Relaxed structures from a DFT study of these cases:
- the reaction Sn(CF3COO)2* + F* + CF3COOH(g) → Sn(CF3COO)3* + HF(g) at a top Sn atom (originally bonded to 5 O and 1 F) on fluorinated rutile SnO2(110), with 9.3 F per nm²
- the reaction Sn(CF3COO)3* + F* → Sn vacancy + SnF(CF3COO)3(g) at a top Sn atom (originally bonded to 5 O and 1 F) on fluorinated rutile SnO2(110), with 9.3 F per nm²
- the reaction Sn* + 4 F* → Sn vacancy + SnF4(g) at a top Sn atom (originally bonded to 5 O and 1 F) on fluorinated rutile SnO2(110), with 9.3 F per nm²
- the reaction Sn* + 4 F* + 3 CF3COOH(g) → Sn vacancy + SnF(CF3COO)3(g) + 3 HF(g) at a top Sn atom (originally bonded to 5 O and 1 F) on fluorinated rutile SnO2(110), with 9.3 F per nm²
- a top Sn atom (originally bonded to 5 O and 1 F) carrying 2 CF3COO (the surface has 2 F fewer) on fluorinated rutile SnO2(110), with 9.3 F per nm²
- a top Sn atom (originally bonded to 5 O and 1 F) carrying 3 CF3COO (the surface has 3 F fewer) on fluorinated rutile SnO2(110), with 9.3 F per nm²

They can include metastable forms and reference structures, such as a clean host or a free molecule. Learned potentials proposed many of the starting structures, and made any amorphous part.

A slab (C6F30O90Sn48), relaxed in r2SCAN+rVV10 with the first 78 atoms held:
174
Lattice="11.7086 0 0 4.0184 10.9974 0 0 0 35" pbc="T T F"
F 2.622 1.834 6.001
F 5.241 3.667 6.001
F 7.865 5.499 6.001
F 10.487 7.33 6.001
F 13.108 9.16 6
F 4.019 10.996 6
F 7.162 0.92 6.77
F 9.783 2.751 6.77
F 12.404 4.586 6.769
F 3.317 6.419 6.77
F 5.939 8.251 6.77
F 8.559 10.085 6.769
Sn 11.705 0.003 7.896
Sn 2.618 1.837 7.897
Sn 5.239 3.67 7.898
Sn 7.86 5.502 7.898
Sn 10.481 7.336 7.897
Sn 13.102 9.168 7.897
O 9.626 0.187 8.003
O 4.697 1.655 8.011
O 12.247 2.02 8.004
O 7.318 3.487 8.01
O 3.159 3.853 8.006
O 9.939 5.321 8.011
O 5.781 5.686 8.006
O 12.56 7.154 8.012
O 8.402 7.519 8.005
O 3.473 8.987 8.01
O 11.023 9.352 8.005
O 6.094 10.82 8.011
Sn 5.851 0.004 8.1
Sn 8.472 1.837 8.101
Sn 11.093 3.67 8.098
Sn 13.714 5.503 8.1
Sn 4.627 7.336 8.1
Sn 7.248 9.169 8.099
O 7.161 0.921 9.353
O 9.782 2.755 9.352
O 12.402 4.587 9.352
O 3.316 6.42 9.352
O 5.937 8.254 9.352
O 8.558 10.087 9.352
O 11.704 0.006 9.982
O 2.617 1.838 9.983
O 5.239 3.671 9.983
O 7.86 5.503 9.983
O 10.481 7.336 9.983
O 13.102 9.17 9.983
Sn 1.308 0.92 11.277
Sn 3.929 2.753 11.277
Sn 6.55 4.586 11.278
Sn 9.171 6.419 11.278
Sn 11.792 8.252 11.277
Sn 14.413 10.085 11.277
O 9.217 0.772 11.363
Sn 7.162 0.921 11.416
O 5.106 1.071 11.364
O 11.839 2.604 11.364
Sn 9.783 2.753 11.415
O 7.727 2.903 11.363
O 2.751 4.437 11.364
Sn 12.404 4.586 11.414
O 10.348 4.736 11.364
O 5.373 6.27 11.362
Sn 3.317 6.42 11.415
O 12.969 6.569 11.362
O 7.994 8.103 11.363
Sn 5.938 8.252 11.415
O 3.882 8.402 11.363
O 10.614 9.936 11.362
Sn 8.559 10.085 11.415
O 6.503 10.235 11.362
O 11.706 0.004 12.594
O 2.618 1.837 12.595
O 5.239 3.671 12.595
O 7.86 5.504 12.595
O 10.482 7.336 12.595
O 13.102 9.169 12.594
O 7.154 0.918 13.414
O 3.297 6.408 13.45
O 5.943 8.259 13.431
O 9.77 2.749 13.461
O 12.397 4.585 13.459
O 8.593 10.111 13.461
O 9.658 0.148 14.649
Sn 7.859 5.506 14.614
Sn 10.485 7.336 14.633
Sn 13.097 9.181 14.647
Sn 15.713 10.994 14.613
O 4.67 1.689 14.66
Sn 2.637 1.851 14.67
O 12.281 1.979 14.746
O 7.281 3.543 14.719
Sn 5.228 3.656 14.684
O 3.176 3.834 14.683
O 9.917 5.357 14.701
O 5.796 5.652 14.716
O 12.541 7.189 14.715
Sn 4.614 7.324 14.714
O 8.425 7.49 14.679
O 3.45 9.005 14.671
Sn 7.279 9.195 14.707
O 11.049 9.303 14.694
O 6.068 10.86 14.735
Sn 5.896 0.035 14.824
Sn 8.427 1.81 14.773
Sn 11.084 3.66 14.766
Sn 13.705 5.502 14.786
O 7.183 0.922 16.043
O 9.745 2.744 16.046
O 5.952 8.257 15.957
O 12.396 4.586 16.067
O 3.332 6.429 16.077
O 8.563 10.077 16.081
O 7.889 5.521 16.684
O 10.442 7.383 16.717
O 13.126 9.181 16.732
O 15.629 10.972 16.677
O 2.737 1.838 16.768
O 5.167 3.653 16.788
Sn 1.271 0.915 17.793
O 11.806 2.574 17.916
Sn 6.586 4.571 17.865
Sn 5.949 8.27 17.936
O 10.297 4.745 18.047
Sn 9.182 6.416 17.975
O 12.936 6.588 18.019
Sn 11.777 8.278 17.96
Sn 14.377 10.111 18.043
O 6.467 10.219 18.026
Sn 9.743 2.712 18.076
O 2.778 4.398 18.144
Sn 12.391 4.565 18.147
O 5.443 6.32 18.053
O 7.982 8.066 18.141
O 3.921 8.469 18.119
Sn 8.609 10.121 18.135
O 5.19 1.119 18.232
O 7.688 2.879 18.22
Sn 3.313 6.421 18.155
O 10.659 9.949 18.203
O 9.157 0.724 18.302
Sn 3.944 2.742 18.308
Sn 7.154 0.966 19.141
F 0.047 0.017 19.237
F 2.282 1.694 19.273
F 5.435 4 19.345
F 7.878 5.505 19.273
F 10.484 7.308 19.302
F 13.218 8.945 19.287
F 12.372 4.61 20.048
F 8.389 10.087 20.043
O 10.178 2.805 20.09
F 3.407 6.504 20.055
O 3.945 2.622 20.467
O 11.571 10.555 20.591
O 5.84 1.434 20.799
O 8.15 2.151 20.788
C 9.314 2.518 20.968
C 4.775 1.973 21.139
O 13.74 10.887 21.152
C 12.64 10.4 21.304
F 11.924 8.226 21.919
C 9.785 2.754 22.426
C 12.367 9.381 22.446
F 11.06 2.43 22.574
C 4.42 1.87 22.65
F 9.631 4.06 22.696
F 3.125 1.602 22.802
F 13.47 9.133 23.138
F 5.133 0.926 23.247
F 4.688 3.048 23.23
F 9.046 2.053 23.278
F 11.431 9.851 23.276

A slab (C6F30O90Sn48), relaxed in r2SCAN+rVV10 with the first 78 atoms held:
174
Lattice="11.7086 0 0 4.0184 10.9974 0 0 0 35" pbc="T T F"
F 2.622 1.834 6.001
F 5.241 3.667 6.001
F 7.865 5.499 6.001
F 10.487 7.33 6.001
F 13.108 9.16 6
F 4.019 10.996 6
F 7.162 0.92 6.77
F 9.783 2.751 6.77
F 12.404 4.586 6.769
F 3.317 6.419 6.77
F 5.939 8.251 6.77
F 8.559 10.085 6.769
Sn 11.705 0.003 7.896
Sn 2.618 1.837 7.897
Sn 5.239 3.67 7.898
Sn 7.86 5.502 7.898
Sn 10.481 7.336 7.897
Sn 13.102 9.168 7.897
O 9.626 0.187 8.003
O 4.697 1.655 8.011
O 12.247 2.02 8.004
O 7.318 3.487 8.01
O 3.159 3.853 8.006
O 9.939 5.321 8.011
O 5.781 5.686 8.006
O 12.56 7.154 8.012
O 8.402 7.519 8.005
O 3.473 8.987 8.01
O 11.023 9.352 8.005
O 6.094 10.82 8.011
Sn 5.851 0.004 8.1
Sn 8.472 1.837 8.101
Sn 11.093 3.67 8.098
Sn 13.714 5.503 8.1
Sn 4.627 7.336 8.1
Sn 7.248 9.169 8.099
O 7.161 0.921 9.353
O 9.782 2.755 9.352
O 12.402 4.587 9.352
O 3.316 6.42 9.352
O 5.937 8.254 9.352
O 8.558 10.087 9.352
O 11.704 0.006 9.982
O 2.617 1.838 9.983
O 5.239 3.671 9.983
O 7.86 5.503 9.983
O 10.481 7.336 9.983
O 13.102 9.17 9.983
Sn 1.308 0.92 11.277
Sn 3.929 2.753 11.277
Sn 6.55 4.586 11.278
Sn 9.171 6.419 11.278
Sn 11.792 8.252 11.277
Sn 14.413 10.085 11.277
O 9.217 0.772 11.363
Sn 7.162 0.921 11.416
O 5.106 1.071 11.364
O 11.839 2.604 11.364
Sn 9.783 2.753 11.415
O 7.727 2.903 11.363
O 2.751 4.437 11.364
Sn 12.404 4.586 11.414
O 10.348 4.736 11.364
O 5.373 6.27 11.362
Sn 3.317 6.42 11.415
O 12.969 6.569 11.362
O 7.994 8.103 11.363
Sn 5.938 8.252 11.415
O 3.882 8.402 11.363
O 10.614 9.936 11.362
Sn 8.559 10.085 11.415
O 6.503 10.235 11.362
O 11.706 0.004 12.594
O 2.618 1.837 12.595
O 5.239 3.671 12.595
O 7.86 5.504 12.595
O 10.482 7.336 12.595
O 13.102 9.169 12.594
O 7.151 0.92 13.415
O 5.942 8.259 13.433
O 9.769 2.75 13.466
O 12.396 4.587 13.463
O 3.294 6.408 13.453
O 8.594 10.114 13.461
Sn 11.701 0 14.633
Sn 2.62 1.844 14.639
Sn 5.242 3.665 14.645
Sn 7.856 5.503 14.629
Sn 10.485 7.337 14.638
O 9.667 0.148 14.669
O 4.661 1.697 14.695
O 12.271 1.982 14.715
O 7.291 3.542 14.689
O 3.179 3.829 14.704
O 9.913 5.357 14.721
O 5.798 5.662 14.688
O 12.543 7.187 14.721
Sn 4.613 7.328 14.714
O 8.424 7.484 14.69
O 3.453 9.011 14.691
Sn 7.279 9.19 14.705
Sn 13.097 9.183 14.65
O 11.048 9.304 14.695
O 6.068 10.852 14.707
Sn 5.895 0.038 14.833
Sn 8.433 1.811 14.775
Sn 11.079 3.659 14.77
Sn 13.704 5.499 14.795
O 7.194 0.921 16.038
O 5.95 8.257 15.97
O 9.757 2.733 16.073
O 12.388 4.575 16.075
O 3.339 6.434 16.081
O 8.556 10.062 16.077
O 11.663 0.012 16.723
O 2.65 1.812 16.719
O 5.226 3.714 16.722
O 7.855 5.493 16.716
O 10.446 7.386 16.723
O 13.126 9.184 16.735
Sn 1.3 0.931 17.94
Sn 5.949 8.269 17.95
O 11.828 2.564 18.03
Sn 3.967 2.729 18.003
Sn 6.564 4.568 17.97
Sn 9.173 6.41 17.962
O 12.929 6.597 18.026
Sn 11.776 8.29 17.983
Sn 14.387 10.129 18.023
O 5.166 1.111 18.064
Sn 9.726 2.709 18.111
O 2.776 4.393 18.061
O 10.295 4.736 18.059
O 5.439 6.302 18.127
O 7.971 8.062 18.121
O 3.928 8.469 18.123
Sn 8.617 10.126 18.134
O 6.467 10.234 18.098
Sn 12.392 4.574 18.155
Sn 3.302 6.42 18.158
O 10.667 9.96 18.211
O 9.16 0.73 18.345
O 7.657 2.888 18.277
Sn 7.123 0.951 19.231
F 0.05 0.013 19.306
F 2.589 1.816 19.285
F 5.189 3.834 19.295
F 7.871 5.511 19.316
F 10.465 7.3 19.298
F 13.249 8.971 19.282
F 8.456 10.002 20.038
O 10.107 2.836 20.133
F 12.412 4.615 20.054
F 3.368 6.48 20.057
O 5.579 1.528 20.487
O 11.566 10.496 20.625
O 8.084 2.166 20.838
C 9.242 2.555 21.016
C 12.631 10.347 21.35
O 13.69 10.93 21.275
F 3.706 3.049 21.555
F 12.07 8.066 21.676
C 5.458 1.42 21.787
F 3.129 0.993 21.956
C 4.049 1.932 22.223
C 12.436 9.173 22.356
C 9.707 2.845 22.467
O 6.218 0.992 22.61
F 10.986 2.537 22.621
F 9.547 4.163 22.679
F 13.569 8.912 22.995
F 11.487 9.448 23.244
F 8.976 2.177 23.342
F 4.02 2.197 23.519

A slab (C6F30O90Sn48), relaxed in r2SCAN+rVV10 with the first 78 atoms held:
174
Lattice="11.7086 0 0 4.0184 10.9974 0 0 0 35" pbc="T T F"
F 2.622 1.834 6.001
F 5.241 3.667 6.001
F 7.865 5.499 6.001
F 10.487 7.33 6.001
F 13.108 9.16 6
F 4.019 10.996 6
F 7.162 0.92 6.77
F 9.783 2.751 6.77
F 12.404 4.586 6.769
F 3.317 6.419 6.77
F 5.939 8.251 6.77
F 8.559 10.085 6.769
Sn 11.705 0.003 7.896
Sn 2.618 1.837 7.897
Sn 5.239 3.67 7.898
Sn 7.86 5.502 7.898
Sn 10.481 7.336 7.897
Sn 13.102 9.168 7.897
O 9.626 0.187 8.003
O 4.697 1.655 8.011
O 12.247 2.02 8.004
O 7.318 3.487 8.01
O 3.159 3.853 8.006
O 9.939 5.321 8.011
O 5.781 5.686 8.006
O 12.56 7.154 8.012
O 8.402 7.519 8.005
O 3.473 8.987 8.01
O 11.023 9.352 8.005
O 6.094 10.82 8.011
Sn 5.851 0.004 8.1
Sn 8.472 1.837 8.101
Sn 11.093 3.67 8.098
Sn 13.714 5.503 8.1
Sn 4.627 7.336 8.1
Sn 7.248 9.169 8.099
O 7.161 0.921 9.353
O 9.782 2.755 9.352
O 12.402 4.587 9.352
O 3.316 6.42 9.352
O 5.937 8.254 9.352
O 8.558 10.087 9.352
O 11.704 0.006 9.982
O 2.617 1.838 9.983
O 5.239 3.671 9.983
O 7.86 5.503 9.983
O 10.481 7.336 9.983
O 13.102 9.17 9.983
Sn 1.308 0.92 11.277
Sn 3.929 2.753 11.277
Sn 6.55 4.586 11.278
Sn 9.171 6.419 11.278
Sn 11.792 8.252 11.277
Sn 14.413 10.085 11.277
O 9.217 0.772 11.363
Sn 7.162 0.921 11.416
O 5.106 1.071 11.364
O 11.839 2.604 11.364
Sn 9.783 2.753 11.415
O 7.727 2.903 11.363
O 2.751 4.437 11.364
Sn 12.404 4.586 11.414
O 10.348 4.736 11.364
O 5.373 6.27 11.362
Sn 3.317 6.42 11.415
O 12.969 6.569 11.362
O 7.994 8.103 11.363
Sn 5.938 8.252 11.415
O 3.882 8.402 11.363
O 10.614 9.936 11.362
Sn 8.559 10.085 11.415
O 6.503 10.235 11.362
O 11.706 0.004 12.594
O 2.618 1.837 12.595
O 5.239 3.671 12.595
O 7.86 5.504 12.595
O 10.482 7.336 12.595
O 13.102 9.169 12.594
O 7.154 0.918 13.415
O 3.297 6.408 13.45
O 5.943 8.258 13.431
O 9.771 2.749 13.461
O 12.397 4.585 13.459
O 8.593 10.111 13.461
Sn 7.859 5.506 14.614
Sn 10.485 7.337 14.633
Sn 13.098 9.181 14.648
Sn 15.713 10.994 14.613
O 9.658 0.148 14.65
O 4.67 1.689 14.66
Sn 2.637 1.851 14.669
O 12.281 1.979 14.747
O 7.281 3.544 14.72
Sn 5.228 3.655 14.683
O 3.176 3.834 14.685
O 9.917 5.357 14.7
O 5.796 5.652 14.717
O 12.541 7.189 14.716
Sn 4.614 7.324 14.714
O 8.425 7.49 14.68
O 3.45 9.005 14.671
Sn 7.279 9.195 14.706
O 11.049 9.303 14.696
O 6.068 10.86 14.735
Sn 5.896 0.035 14.825
Sn 8.427 1.81 14.773
Sn 11.084 3.66 14.766
Sn 13.705 5.502 14.786
O 7.182 0.923 16.044
O 9.745 2.746 16.046
O 5.951 8.259 15.957
O 12.395 4.587 16.067
O 3.332 6.43 16.077
O 8.562 10.077 16.08
O 7.891 5.52 16.683
O 10.443 7.382 16.717
O 13.128 9.181 16.733
O 15.629 10.97 16.678
O 2.737 1.837 16.768
O 5.167 3.653 16.787
Sn 1.271 0.914 17.794
O 11.808 2.574 17.916
Sn 6.587 4.571 17.862
Sn 5.948 8.27 17.935
O 10.299 4.746 18.049
Sn 9.183 6.417 17.975
O 12.937 6.589 18.021
Sn 11.777 8.278 17.959
Sn 14.376 10.111 18.047
O 6.467 10.218 18.027
Sn 9.744 2.712 18.077
O 2.778 4.398 18.141
Sn 12.392 4.566 18.147
O 5.443 6.32 18.05
O 7.981 8.066 18.141
O 3.92 8.469 18.124
Sn 8.609 10.12 18.135
O 5.188 1.119 18.229
O 7.688 2.88 18.22
Sn 3.314 6.42 18.155
O 10.659 9.949 18.199
O 9.157 0.726 18.301
Sn 3.942 2.741 18.305
Sn 7.152 0.967 19.133
F 0.047 0.019 19.239
F 2.286 1.689 19.274
F 5.435 4.003 19.341
F 7.878 5.505 19.272
F 10.484 7.311 19.302
F 13.212 8.949 19.29
F 12.376 4.61 20.048
F 8.395 10.086 20.042
O 10.185 2.805 20.089
F 3.414 6.494 20.055
O 3.942 2.637 20.467
O 11.562 10.563 20.59
O 5.845 1.457 20.792
O 8.158 2.149 20.785
C 9.322 2.516 20.967
C 4.792 2.019 21.141
O 13.734 10.875 21.15
C 12.621 10.425 21.322
F 11.974 8.27 22.049
C 9.793 2.746 22.425
C 12.313 9.484 22.519
F 11.062 2.4 22.576
C 4.535 1.985 22.674
F 9.661 4.054 22.695
F 3.28 2.296 22.966
F 4.811 0.78 23.161
F 5.349 2.881 23.25
F 11.294 9.956 23.239
F 9.041 2.057 23.277
F 13.372 9.351 23.306

A slab (C6F30O90Sn48), relaxed in r2SCAN+rVV10 with the first 78 atoms held:
174
Lattice="11.7086 0 0 4.0184 10.9974 0 0 0 35" pbc="T T F"
F 2.622 1.834 6.001
F 5.241 3.667 6.001
F 7.865 5.499 6.001
F 10.487 7.33 6.001
F 13.108 9.16 6
F 4.019 10.996 6
F 7.162 0.92 6.77
F 9.783 2.751 6.77
F 12.404 4.586 6.769
F 3.317 6.419 6.77
F 5.939 8.251 6.77
F 8.559 10.085 6.769
Sn 11.705 0.003 7.896
Sn 2.618 1.837 7.897
Sn 5.239 3.67 7.898
Sn 7.86 5.502 7.898
Sn 10.481 7.336 7.897
Sn 13.102 9.168 7.897
O 9.626 0.187 8.003
O 4.697 1.655 8.011
O 12.247 2.02 8.004
O 7.318 3.487 8.01
O 3.159 3.853 8.006
O 9.939 5.321 8.011
O 5.781 5.686 8.006
O 12.56 7.154 8.012
O 8.402 7.519 8.005
O 3.473 8.987 8.01
O 11.023 9.352 8.005
O 6.094 10.82 8.011
Sn 5.851 0.004 8.1
Sn 8.472 1.837 8.101
Sn 11.093 3.67 8.098
Sn 13.714 5.503 8.1
Sn 4.627 7.336 8.1
Sn 7.248 9.169 8.099
O 7.161 0.921 9.353
O 9.782 2.755 9.352
O 12.402 4.587 9.352
O 3.316 6.42 9.352
O 5.937 8.254 9.352
O 8.558 10.087 9.352
O 11.704 0.006 9.982
O 2.617 1.838 9.983
O 5.239 3.671 9.983
O 7.86 5.503 9.983
O 10.481 7.336 9.983
O 13.102 9.17 9.983
Sn 1.308 0.92 11.277
Sn 3.929 2.753 11.277
Sn 6.55 4.586 11.278
Sn 9.171 6.419 11.278
Sn 11.792 8.252 11.277
Sn 14.413 10.085 11.277
O 9.217 0.772 11.363
Sn 7.162 0.921 11.416
O 5.106 1.071 11.364
O 11.839 2.604 11.364
Sn 9.783 2.753 11.415
O 7.727 2.903 11.363
O 2.751 4.437 11.364
Sn 12.404 4.586 11.414
O 10.348 4.736 11.364
O 5.373 6.27 11.362
Sn 3.317 6.42 11.415
O 12.969 6.569 11.362
O 7.994 8.103 11.363
Sn 5.938 8.252 11.415
O 3.882 8.402 11.363
O 10.614 9.936 11.362
Sn 8.559 10.085 11.415
O 6.503 10.235 11.362
O 11.706 0.004 12.594
O 2.618 1.837 12.595
O 5.239 3.671 12.595
O 7.86 5.504 12.595
O 10.482 7.336 12.595
O 13.102 9.169 12.594
O 7.168 0.91 13.414
O 9.774 2.737 13.464
O 12.406 4.578 13.455
O 3.32 6.415 13.458
O 5.943 8.246 13.454
O 8.58 10.09 13.461
Sn 2.622 1.838 14.632
Sn 5.248 3.661 14.643
Sn 7.858 5.497 14.635
Sn 10.486 7.333 14.63
Sn 13.103 9.17 14.632
Sn 4.017 10.996 14.631
O 9.665 0.144 14.692
O 4.662 1.692 14.674
O 12.274 1.983 14.714
O 7.297 3.532 14.664
O 3.185 3.822 14.716
O 9.916 5.353 14.697
O 5.803 5.653 14.713
O 12.542 7.18 14.692
O 8.426 7.478 14.715
O 3.456 9.014 14.691
Sn 7.259 9.173 14.747
O 11.052 9.301 14.695
O 6.071 10.852 14.694
Sn 5.893 0.031 14.793
Sn 8.435 1.808 14.786
Sn 11.083 3.661 14.756
Sn 13.714 5.499 14.776
Sn 4.631 7.335 14.778
O 7.155 0.942 16.041
O 8.56 10.098 16.047
O 9.758 2.753 16.064
O 12.38 4.585 16.067
O 3.312 6.427 16.072
O 5.946 8.277 16.067
O 11.698 0.007 16.715
O 2.653 1.8 16.712
O 5.276 3.64 16.721
O 7.886 5.436 16.719
O 10.485 7.341 16.708
O 13.129 9.143 16.702
Sn 9.177 6.412 17.948
Sn 11.8 8.266 17.944
Sn 1.315 0.917 17.954
O 11.832 2.55 18.045
Sn 3.952 2.733 17.964
O 2.765 4.385 18.009
Sn 6.565 4.563 17.993
O 5.418 6.242 18.02
O 8.046 8.091 18.033
Sn 14.405 10.084 17.957
Sn 9.742 2.715 18.092
Sn 12.401 4.572 18.145
O 10.305 4.735 18.095
Sn 3.327 6.403 18.146
O 12.94 6.595 18.068
Sn 5.953 8.25 18.147
O 3.869 8.438 18.073
O 10.686 9.966 18.086
Sn 8.602 10.107 18.073
O 6.521 10.277 18.105
O 9.17 0.707 18.163
O 5.134 1.087 18.19
O 7.68 2.872 18.302
Sn 7.162 0.884 19.016
F 11.707 0.012 19.298
F 2.599 1.85 19.295
F 5.119 3.834 19.279
F 7.861 5.561 19.293
F 10.476 7.354 19.288
F 13.111 9.156 19.303
F 12.422 4.533 20.046
F 3.341 6.383 20.045
F 5.994 8.24 20.049
O 9.956 2.779 20.147
O 8.593 9.932 20.14
O 6.033 1.764 20.531
O 10.762 10.327 20.64
O 8.571 1.081 20.705
C 9.626 9.904 20.881
C 9.37 2 20.951
C 6.337 2.73 21.34
O 7.257 3.514 21.28
F 4.062 2.991 21.963
F 9.26 7.879 22.001
C 9.384 9.193 22.238
C 9.808 2.161 22.43
C 5.285 2.795 22.481
F 10.897 1.397 22.609
F 10.113 3.417 22.708
F 8.264 9.637 22.796
F 5.27 1.628 23.148
F 10.398 9.388 23.067
F 8.853 1.742 23.252
F 5.55 3.77 23.334
